First-principles data

formula & case & functional & remark & O K-edge NEXAFS onset shift referenced to the same atom without the defect [eV] & centre-of-gravity shift of the O K-edge absorption spectrum with respect to the same atom in the defect-free cell [eV] \\
\hline
InGaZnO$_{4}$ in the amorphous state & O atom (neighbours Ga at 1.94 Å (which has 5 O), In at 2.08 Å (6 O), Zn at 2.12 Å (5 O), In at 2.39 Å (6 O); 2.18 Å from the defect) at an O vacancy (charge +2; the missing O was bonded to 1 In and 3 Zn; nearest metals Zn at 2.0 Å, Zn at 2.1 Å, In at 2.3 Å, Zn at 2.6 Å and In at 3.2 Å) & r2SCAN with a full core hole & such values missed their lab check; a learned potential made the glass & 0.20 & 0.16 \\